Within HISS, Au₃V (P4/nmm) is found to have a calculated E_gap of 0.00 eV.
ZnCd₂SeTe₂ (P3m1) was studied in HSE06, where its calculated E_gap equals 1.31 eV.